Calculated properties

formula; symmetry; case; method; remark; result
Cs2VF5; P4/mmm; -; r²SCAN; -; ΔHf -3.2 eV per atom
Nd2Fe15Co2; R-3m; j: 1.1, double counting: fixed, bands: r2scan, kelvin: 600; r2SCAN+DMFT at 600 K with J = 1.1 eV and a fixed double counting; -; "sensitivity of the electrical resistivity to a factor-of-ten decrease in the assumed scattering rate 2 %; thermoelectric power factor S²σ of the paramagnetic phase at 600 K from DMFT 0.2 μW/(cm K²); paramagnetic-state electron thermal conductivity at 600 K from dynamical mean-field theory 11.6 W/m·K"
Ruddlesden–Popper V₃Sr₄O₁₀; -; -; r2SCAN, for the best-conducting or the mean polarisation; -; lowest plasmon resonance energy (max-conductivity or avg. polarization) 1.32 eV
K₂SiN₂ (100); Ibam, no. 72; -; r²SCAN; -; surface formation energy 0.4 J m⁻²
Hg₂CuBSe₄; I4̄2m, no. 121; -; r²SCAN; -; mean atomic volume 23 Å^3/atom
BiCu₅Y₁₂; Immm, no. 71; -; r²SCAN; -; mean atomic volume 26 Å^3/atom
Tl₄AuDy₅ (001); P4/mmm, no. 123; -; GGA-PBEsol; -; surface formation energy 1.2 J m⁻²
GaPtSr₂; R3m, no. 160; -; optB86b-vdW; -; mean atomic volume 33 Å^3/atom
AlZnPS; Pmn2₁, no. 31; -; HSE; -; ΔHf -0.9 eV per atom
PtScP; Pnma, no. 62; -; r²SCAN; -; "rigidity modulus 69 GPa; elastic modulus (E) 179 GPa"
KAg3Al2; Cmcm; (110) surface; r²SCAN; -; surface formation energy 0.7 J m⁻²
wurtzite-stannite Cu2CdGeS4; Pmn21; (010) surface; r2SCAN+rVV10; -; valence band maximum below the vacuum level 5.3 eV
La3BiTe2; P-3m1; -; r²SCAN; -; "mass per unit volume 6.94 g/cc; decomposition energy (negative if stable) 5 meV/atom; crystal binding energy relative to isolated atoms 4.77 eV per atom; density of states at the Fermi energy 0.54 per eV per atom"
Sn₇Ni₂Nd₃; Cmmm, no. 65; -; Meep, on r2SCAN; -; "wire grid polarizer contrast ratio at 193 nm 14.0 dB; transmission of the wire grid at 193 nm 30 %"
Au₁₃Cu₃; Amm2, no. 38; -; Meep, on r2SCAN; -; "polarization contrast ratio of the wire grid at a wavelength of 193 nm 18.5 dB; wire grid polariser transmission at 193 nm 27 %"
Al₃Sc₇; Cmmm, no. 65; wavelength: 800, thickness: 10; r2SCAN, for the best-conducting or the mean polarisation; above a zero of ε1 at 0.76 eV that is too damped to count; lowest plasmon resonance energy (max-conductivity or avg. polarization) 13.64 eV
VMg₂O₄; I4/mmm, no. 139; -; r²SCAN; -; ΔHf -2.5 eV per atom
Zr2InN; P63/mmc; element: In; r2SCAN, harmonic; -; RMS displacement of In along one axis at 298 K (r2SCAN) 0.085 Å
B20 NiSi; -; -; r²SCAN; -; minimum over directions of the phonon-limited resistivity ρ at 300 K (r2SCAN, with SOC correction if any) 35.52 μΩ-cm
Zn5SeS4; I-4m2; -; a photodiode's simulation (drift-diffusion, with HSE06's gap and AMSET on r2SCAN's bands); -; "bandwidth-efficiency product (BEP) 0.00 GHz; QE (λ = 580 nm) 0.00 %"
ordered PbSe₀.₂₅S₀.₇₅; R3̄m, no. 166; -; r2SCAN+rVV10; -; mean atomic volume 27 Å^3/atom
Zn₃PBr₃; Pm, no. 6; -; HSEsol; -; total magnetic moment per atom 0.0 μB/atom
Bi2O2(SO4); P21/c; -; HSE; -; "theoretical smallest direct gap 4.53 eV; mass per unit volume 6.28 g/cc; decomposition energy (negative if stable) 45 meV/atom"
ZnTa2O6; P42/mnm; -; r²SCAN; -; bulk modulus K 207 GPa